First-principles data

DFT-r2SCAN run on orthorhombic Nb6SrO16 (Amm2, No. 38) (remark: has imaginary modes; without LO-TO splitting) finished: highest Γ-point phonon frequency = 872 cm-1